Computed values

TiMoGe2Si2 (Amm2); SOGGA; volume: 14.2 Å³ per atom
Cd5MgSe4Te2 (P3m1); PBEsol+U; volume: 29.9 Å³ per atom